First-principles data

La7YHf6 (Amm2) was studied in r²SCAN+SOC (remark: doubtful: it includes the strain energy of another functional's geometry), where its energy of mixing from Y4Hf3 and La4Hf3 in the I4/mmm structure equals -0.897 meV/atom.